HSE06+D3 predicts that hafnium tetrabromide (HfBr₄) (No. 13) has a mean nearest-neighbour (NN) distance of hafnium for a coordination number of 6 of 2.623 Å.

hybrid DFT (HSE06) predicts that Ca1 Ge1 Hf1 O5 (No. 15) has a mean nearest-neighbour (NN) distance of hafnium for a coordination number of 6 of 2.077 Å.

DFT (r2SCAN) predicts that Hf₃VO₈ (hafnium vanadium oxide) (No. 71) has a mean nearest-neighbour (NN) distance of hafnium for a coordination number of 6 of 2.080 Å.

DFT (r2SCAN) predicts that NaHfZrN₃ (sodium hafnium zirconium nitride) (No. 12) has a mean nearest-neighbour (NN) distance of hafnium for a coordination number of 6 of 2.233 Å and a mean nearest-neighbour (NN) distance of zirconium for a coordination number of 6 of 2.246 Å.